Relaxed structures from a DFT study of the asymmetric 47° grain boundary (1 -1 0)/(-1 -5 2) in θ-CuAl2

They can include metastable forms and reference structures, such as a clean host or a free molecule. Learned potentials proposed many of the starting structures, and made any amorphous part.

A form of the boundary (124 Al and 62 Cu atoms), relaxed in r2SCAN:
186
Lattice="8.3572 0 0.0034 -0.1311 9.7682 -0.0101 -1.9702 -0.3986 32.75" pbc="T T T"
Cu 5.213 0.611 0.007
Cu 7.286 1.833 0.009
Cu 1.016 3.02 -0.005
Cu 3.089 4.242 0.003
Cu 5.15 5.493 -0.003
Cu 7.223 6.714 0.005
Cu 0.953 7.902 -0.009
Cu 3.026 9.124 -0.006
Al 3.108 1.833 0.754
Al 7.251 4.27 0.764
Al 3.043 6.715 0.758
Al 7.193 9.16 0.762
Al 0.347 1.781 2.117
Al 5.867 1.883 2.13
Al 4.501 4.215 2.118
Al 1.648 4.329 2.11
Al 0.284 6.666 2.11
Al 5.797 6.755 2.121
Al 4.448 9.099 2.11
Al 1.585 9.218 2.097
Al 3.127 1.842 3.459
Al 7.221 4.249 3.458
Al 3.055 6.712 3.464
Al 7.19 9.166 3.464
Cu 5.22 0.61 4.242
Cu 0.998 3.052 4.203
Cu 3.084 4.266 4.24
Cu 5.154 5.472 4.249
Cu 7.21 6.711 4.244
Cu 0.927 7.958 4.215
Cu 3.022 9.153 4.195
Cu 7.28 1.837 4.288
Al 0.966 5.499 4.794
Al 1.063 0.622 4.891
Al 5.11 7.923 4.93
Al 5.161 3.046 5.041
Al 3.761 0.621 6.325
Al 2.441 3.026 6.344
Al 2.36 7.861 6.3
Al 6.577 0.607 6.4
Al -0.395 3.04 6.393
Al 3.779 5.518 6.407
Al 6.551 5.498 6.42
Al -0.422 7.894 6.379
Al 1.012 5.466 7.367
Al 0.948 0.618 7.49
Al 5.118 7.856 7.544
Al 5.254 3.094 7.702
Cu 2.814 9.112 8.393
Cu 5.158 0.484 8.527
Cu 1.034 3.042 8.528
Cu 7.214 9.107 8.471
Cu 7.299 4.276 8.551
Cu 3.122 4.366 8.589
Cu 7.246 1.812 8.709
Cu 7.373 6.677 8.664
Al 3.137 1.821 8.762
Al 3.066 6.844 9.093
Al 5.275 5.363 9.41
Al 0.762 8.166 9.713
Al 0.954 5.29 9.889
Cu 1.146 0.952 9.972
Al 5.69 8.023 10.135
Al 5.158 1.88 10.603
Al 7.346 0.336 10.821
Al 3.095 9.5 10.793
Al -0.538 3.053 10.879
Cu 3.194 5.278 11.049
Al 2.412 2.847 11.161
Al 7.202 5.955 11.456
Al 5.185 4.105 11.912
Al 1.621 7.136 12.065
Cu 5.194 9.537 12.115
Cu 1.021 4.666 12.191
Al 4.432 7.037 12.284
Al 1.107 0.434 12.51
Al 7.244 8.23 12.849
Al 3.809 1.626 13.178
Al 6.679 1.629 13.198
Cu 7.305 4.061 13.216
Cu 3.059 8.94 13.214
Al 3.102 4.72 13.598
Al 1.05 2.764 13.856
Cu 5.223 3.438 14.3
Al 0.357 5.869 14.314
Al 5.865 5.899 14.252
Cu 0.977 8.333 14.258
Al 5.172 8.991 14.623
Al 3.092 7.067 14.942
Al -0.348 0.416 15.249
Cu 3.144 2.835 15.33
Cu 7.271 7.717 15.337
Al 2.519 0.359 15.37
Al 7.336 3.497 15.7
Al 5.252 1.548 15.989
Al 1.712 4.69 16.313
Cu 1.073 2.206 16.355
Al 4.557 4.646 16.438
Cu 5.196 7.13 16.395
Al 1.017 7.788 16.761
Al -1.067 5.839 17.05
Cu -1.002 1.619 17.414
Cu 3.125 6.501 17.42
Al 3.75 8.977 17.381
Al 6.618 8.92 17.502
Al 3.177 2.269 17.808
Al 1.097 0.345 18.127
Al 5.912 3.467 18.437
Cu 1.046 5.898 18.45
Cu 5.292 1.003 18.493
Al 0.404 3.437 18.498
Al 5.219 6.572 18.894
Al 3.167 4.616 19.152
Cu 3.21 0.396 19.537
Cu -1.036 5.275 19.534
Al -0.41 7.707 19.552
Al 2.46 7.71 19.572
Al -0.974 1.106 19.901
Al 5.162 8.902 20.24
Al 1.837 2.299 20.467
Cu 1.075 -0.201 20.635
Cu 5.248 4.67 20.559
Al 4.648 2.2 20.685
Al 1.084 5.231 20.839
Al -0.933 3.381 21.294
Al 3.857 6.489 21.589
Cu 3.075 4.058 21.701
Al 6.808 6.283 21.871
Al -1.076 9 21.929
Al 3.174 -0.164 21.957
Al 1.111 7.456 22.147
Al 0.579 1.313 22.615
Cu 5.123 8.384 22.779
Al 5.315 4.046 22.861
Al 5.507 1.17 23.038
Al 0.994 3.973 23.341
Al 3.203 2.492 23.657
Cu -0.976 7.524 24.042
Al 3.132 7.515 23.989
Cu -1.104 2.659 24.086
Cu 3.147 4.97 24.161
Cu -1.03 5.06 24.199
Cu 5.235 6.294 24.222
Cu 1.112 8.852 24.223
Cu -0.944 0.229 24.279
Cu 3.455 0.225 24.357
Al 1.016 6.242 25.048
Al 1.151 1.48 25.207
Al 5.321 8.718 25.261
Al 5.258 3.87 25.384
Al -0.282 3.838 26.33
Al 2.49 3.818 26.344
Al 6.691 1.442 26.371
Al 3.829 6.31 26.407
Al 6.664 6.296 26.358
Al -0.308 8.729 26.35
Al 2.508 8.715 26.425
Al 3.91 1.475 26.45
Al 1.108 6.29 27.709
Al 1.159 1.413 27.82
Al 5.206 8.714 27.859
Al 5.303 3.837 27.956
Cu 5.343 1.378 28.536
Cu -0.941 2.625 28.506
Cu 1.115 3.864 28.501
Cu 3.185 5.07 28.511
Cu 5.271 6.284 28.547
Cu -1.011 7.499 28.462
Cu 1.049 8.726 28.508
Cu 3.247 0.183 28.555
Al -0.921 0.17 29.287
Al 3.214 2.624 29.286
Al -0.952 5.087 29.292
Al 3.142 7.494 29.292
Al 1.821 0.237 30.64
Al 0.472 2.581 30.63
Al 5.985 2.67 30.64
Al 4.621 5.007 30.64
Al 1.769 5.121 30.633
Al 0.402 7.453 30.62
Al 5.922 7.555 30.633
Al 4.685 0.118 30.653
Al -0.924 0.176 31.988
Al 3.226 2.621 31.992
Al -0.982 5.066 31.986
Al 3.162 7.503 31.996

A form of the boundary (124 Al and 62 Cu atoms), relaxed in r2SCAN:
186
Lattice="8.3572 0 0.0072 -0.1311 9.7682 -0.0061 -2.0747 -0.3561 32.7792" pbc="T T T"
Cu 3.109 1.834 0.021
Cu 5.185 3.052 0
Cu 0.969 5.494 0.004
Cu 3.069 6.696 0.002
Cu 7.22 9.136 0.006
Al 3.006 9.153 0.749
Al 7.288 1.83 0.771
Al 3.081 4.28 0.771
Al 7.222 6.716 0.75
Al 4.53 1.788 2.123
Al 1.684 1.873 2.128
Al 0.333 4.217 2.116
Al 5.837 4.33 2.109
Al 4.464 6.659 2.1
Al 1.62 6.766 2.124
Al 0.259 9.101 2.115
Al 5.759 9.219 2.094
Al 7.245 6.724 3.45
Al 2.975 9.143 3.442
Al 7.307 1.832 3.487
Al 3.07 4.274 3.483
Cu 1.046 0.59 4.247
Cu 5.176 3.073 4.231
Cu 7.275 4.266 4.212
Cu 0.969 5.491 4.248
Cu 5.111 7.942 4.164
Cu 7.195 9.147 4.231
Cu 3.095 1.828 4.257
Cu 3.033 6.729 4.264
Al 5.21 0.607 4.815
Al 5.182 5.521 4.87
Al 0.995 3.033 5.009
Al 0.915 7.934 5.038
Al 6.607 2.993 6.34
Al 2.37 5.467 6.339
Al 6.534 7.883 6.321
Al 3.718 7.996 6.331
Al -0.379 0.644 6.369
Al 3.83 3.012 6.38
Al -0.453 5.517 6.379
Al 2.39 0.632 6.456
Al 5.219 0.629 7.399
Al 5.219 5.539 7.462
Al 0.957 2.948 7.654
Al 0.921 7.928 7.7
Cu 3.189 4.28 8.424
Cu 7.097 4.252 8.406
Cu 0.973 5.369 8.516
Cu 5.135 7.966 8.479
Cu 2.978 9.151 8.588
Cu 3.282 1.836 8.655
Al 3.041 6.692 8.746
Cu 7.287 6.708 8.822
Al 7.214 9.201 8.75
Al 7.188 2.101 9.317
Al 1.2 0.684 9.525
Al 5.066 0.462 9.939
Cu 5.188 5.863 9.929
Al 4.731 3.384 10.098
Al 1.754 3.323 10.213
Al 0.865 6.739 10.606
Al 7.276 4.714 10.777
Cu 3.041 5.367 10.965
Cu 7.382 0.405 11.091
Al 6.501 7.718 11.096
Al 3.622 7.884 11.052
Al 3.047 1.113 11.602
Al 0.913 8.983 11.906
Al 0.322 2.205 12.209
Al 5.885 2.229 12.164
Cu 0.991 4.697 12.16
Cu 5.1 9.552 12.229
Al 5.153 5.359 12.462
Al 3.103 3.492 12.815
Cu 7.255 4.086 13.214
Al -0.495 6.549 13.173
Al 2.392 6.506 13.225
Cu 3.016 8.96 13.278
Al 7.185 9.619 13.62
Al 5.115 7.649 13.887
Al 1.68 1.047 14.243
Cu 5.17 3.492 14.26
Cu 0.933 8.332 14.316
Al 4.547 1.011 14.352
Al 1.006 4.143 14.64
Al 7.284 2.214 14.946
Cu 3.104 2.867 15.319
Al 3.728 5.329 15.287
Cu 7.211 7.731 15.345
Al 6.587 5.269 15.378
Al 3.041 8.396 15.741
Al 0.966 6.457 16.025
Al 5.921 -0.167 16.337
Cu 1.034 2.272 16.386
Cu 5.145 7.119 16.395
Al 0.259 9.559 16.444
Al 5.213 2.935 16.755
Al 3.139 0.996 17.04
Cu -1.031 1.661 17.435
Al -0.407 4.123 17.403
Al 2.451 4.063 17.494
Cu 3.076 6.525 17.462
Al -1.104 7.178 17.835
Al 5.174 5.249 18.14
Al 1.632 8.381 18.429
Cu 5.247 1.06 18.465
Cu 1.009 5.9 18.52
Al 4.499 8.345 18.537
Al 1.065 1.743 18.894
Al -1.136 9.541 19.154
Cu 3.163 0.432 19.502
Al 6.674 2.843 19.607
Al 3.788 2.886 19.556
Cu -1.075 5.306 19.567
Al 3.077 5.9 19.966
Al 1.027 4.033 20.318
Cu 1.079 -0.161 20.552
Cu 5.188 4.695 20.62
Al 0.295 7.163 20.617
Al 5.857 7.187 20.572
Al 5.266 0.409 20.875
Al 3.132 8.279 21.179
Al 2.557 1.508 21.728
Al -0.321 1.674 21.685
Cu -1.203 8.987 21.69
Cu 3.139 4.025 21.815
Al -1.096 4.678 22.003
Al 5.315 2.653 22.175
Al 4.425 6.069 22.568
Al 1.449 6.008 22.683
Al 1.113 8.93 22.842
Cu 0.992 3.529 22.852
Al 4.98 8.708 23.256
Al -1.009 7.29 23.464
Al -1.034 0.191 24.031
Cu -1.107 2.684 23.959
Al 3.138 2.7 24.035
Cu 2.897 7.556 24.125
Cu 3.202 0.241 24.193
Cu 1.044 1.426 24.302
Cu 5.207 4.023 24.265
Cu -0.918 5.14 24.374
Cu 2.991 5.112 24.356
Al 5.259 1.463 25.081
Al 5.222 6.444 25.127
Al 0.96 3.853 25.319
Al 0.96 8.763 25.382
Al 3.789 8.76 26.325
Al 2.462 1.396 26.45
Al -1.725 3.875 26.395
Al 3.81 3.925 26.441
Al -0.427 6.399 26.441
Al 2.349 6.38 26.401
Al 6.558 8.748 26.412
Al -0.355 1.509 26.46
Al 5.265 1.458 27.743
Al 5.185 6.359 27.771
Al 0.998 3.871 27.911
Al 0.97 8.785 27.966
Cu -1.015 0.244 28.55
Cu 3.146 2.663 28.516
Cu 5.21 3.901 28.533
Cu 1.003 6.319 28.549
Cu 3.085 7.564 28.523
Cu 5.134 8.802 28.534
Cu 1.069 1.45 28.617
Cu -1.096 5.126 28.569
Al 3.204 0.249 29.338
Al -1.066 2.668 29.331
Al 3.109 5.118 29.297
Al -1.127 7.56 29.294
Al 0.42 0.173 30.686
Al 5.921 0.291 30.666
Al 4.56 2.626 30.657
Al 1.716 2.733 30.681
Al 0.343 5.062 30.672
Al 5.846 5.175 30.665
Al 4.495 7.519 30.653
Al 1.65 7.604 30.658
Al 3.173 0.239 32.032
Al -1.042 2.676 32.03
Al 3.099 5.112 32.01
Al -1.109 7.562 32.01
Cu -1.04 0.256 32.775
Cu 5.21 3.898 32.776
Cu 3.071 7.558 32.76
